Crystal & System & Theory & net unpaired spin inside the atomic Voronoi polyhedron [electrons] \\
\hline
elemental silicon-I & Ag$_\text{Si}$–H$_\text{i}$ pair, charge +1, spin 1/2, about C1 symmetry, nucleus: Si with 4 Si at 2.33 to 2.36 Å, 6.14 Å from the atom with the most spin & r²SCAN on HSE06 geometries & 0.030 \\